Simulation summary

formula; space group; system; method; remark; result
La2CuO4; I4/mmm, tetragonal; lattice fixed to that of Gd2CuO4; PBEsol; doubtful: the average over energy may be far from the value at the Fermi level itself, and can even change the other way; mean density of states in a window of roughly ±0.2 eV centred on EF 0.176 states/eV per atom
Al2Cu3; R-3m; -; r2SCAN+rVV10; -; mean density of states in a window of roughly ±0.2 eV centred on EF 0.230 states/eV per atom
Ta5C3P2; R-3m, rhombohedral; uniaxially strained by +3% along [0001]; PBEsol; -; "mean density of states in a window of roughly ±0.2 eV centred on EF 0.269 states/eV per atom; total energy per atom referenced to zero strain 11.16 meV per atom; uniaxial stress σ (positive in tension) 9.636 GPa"
Mn2Co4SiGe; P4/mmm, tetragonal; +2% isotropic strain within the (001) plane; MVS; -; "mean density of states in a window of roughly ±0.2 eV centred on EF 0.501 states/eV per atom; spin polarization near the Fermi level -3.00 %; maximum atom-resolved spin moment 3.344 μ_B"
CrPt7; I4/mmm; -1.5% uniaxial strain along [001]; PBEsol; -; "mean density of states in a window of roughly ±0.2 eV centred on EF 1.313 states/eV per atom; spin polarization near the Fermi level 36.65 %; maximum atom-resolved spin moment 2.394 μ_B; uniaxial stress σ (positive in tension) -3.262 GPa"
NbMnGa; I4mm, tetragonal; -; r²SCAN; doubtful: it relaxed to a cell whose proportions differ from the given one's by over 8%; "mean density of states in a window of roughly ±0.2 eV centred on EF 0.604 states/eV per atom; Fermi velocity averaged over the Fermi surface 2.626 10⁵ m/s; spin polarization near the Fermi level -4.47 %; maximum atom-resolved spin moment 2.966 μ_B"
AgCu2Sn4; C2/m, monoclinic; lattice fixed to that of NiCu2Sn4; PBEsol; -; mean density of states in a window of roughly ±0.2 eV centred on EF 0.342 states/eV per atom
Hf2CN; C2/m, monoclinic; under an applied pressure of 3 GPa; r²SCAN; -; mean density of states in a window of roughly ±0.2 eV centred on EF 0.210 states/eV per atom